DFT results

r2SCAN+SOC predicts that rhombohedral InCdAsS (R3m) (remark: The undoped crystal's own electrons and holes change the coefficient by 10 μV/K or more up to 10¹⁸ per cm³ at 600 K and up to 10¹⁹ at 900 K, and the second set's often at heavier doping and lower temperature too. Those values, of which some even have their sign reversed, hang on the gap, and on giving electrons and holes the same relaxation time. r2SCAN usually makes a gap too narrow. HSE06 gives these bands a gap of 0.80 eV) has a S (undoped, τ ∝ 1/DOS, 300 K) of -774 μV/K, a S (undoped, τ ∝ 1/DOS, 600 K) of -396 μV/K and a S (undoped, τ ∝ 1/DOS, 900 K) of -262 μV/K.